formula & symmetry & case & method & remark & density of states within about 0.4 eV of the Fermi level [states/eV per atom] \\
\hline
PdNiRh$_8$Ti$_6$ & I4/mmm & - & WC & doubtful: the average over energy may be far from the value at the Fermi level itself, and can even change the other way & 0.779 \\
Cu$_7$Pt$_4$Rh & P$\bar{3}$m1 & substitutional silver impurity at the platinum site (site 1 of 2), 25% Ag doping & rSCAN & - & 0.480 \\
AgLaCaSi$_3$ & Fmmm & - & BEEF-vdW & - & 0.381 \\
TcBr3 & Pmmn & neutral Tc vacancy, 32-atom cell & LDA & - & 0.981 \\